{"formula": "HfTi3Si2C6", "sg": "P3m1", "case": "+1.6% uniaxial strain along [11-20]", "xc": "PBEsol+DMFT", "maximum long-time d-shell magnetic moment in the paramagnetic phase [Bohr magnetons]": 0.049, "maximum short-time (τ = 0) d-shell moment [Bohr magnetons]": 1.466}
{"formula": "HNiTe2", "sg": "Pmn21, orthorhombic", "xc": "PBEsol+DMFT", "maximum long-time d-shell magnetic moment in the paramagnetic phase [Bohr magnetons]": 0.054, "maximum short-time (τ = 0) d-shell moment [Bohr magnetons]": 0.910, "quasiparticle mass renormalisation": 1.091}
{"formula": "V3BaO8", "sg": "C2/m, monoclinic", "xc": "PBEsol+DMFT", "maximum long-time d-shell magnetic moment in the paramagnetic phase [Bohr magnetons]": 0.923, "maximum short-time (τ = 0) d-shell moment [Bohr magnetons]": 1.529}
{"formula": "PtCo8", "sg": "I4/mmm, tetragonal", "case": "ε_[110] = +1%, uniaxial", "xc": "PBEsol+DMFT", "maximum long-time d-shell magnetic moment in the paramagnetic phase [Bohr magnetons]": 0.761, "maximum short-time (τ = 0) d-shell moment [Bohr magnetons]": 1.622, "quasiparticle mass renormalisation": 2.182}